Task: estimate the PBEsol result for a (0001)-oriented surface of FeCo2 intermetallic (P-3m1) (12.3 Å film).
Answer: electron work function 4.83 eV